interstitial O near the interface of SiO2 on the polar faces of 4H-SiC, 0.6 Å into the amorphous SiO2 from interface 2, the C face, (000-1), of 4H-SiC against SiO2, bonded to 1 C + 2 Si at charge +2, bonded to 2 Si at charge -2 / TASK (remark: one site in one model; one charge is only metastable; its depth differs with its charge; the same calculation in HSE06 missed its lab check) / defect level (+2/0) above E<sub>V</sub> of 4H-SiC: -0.53 eV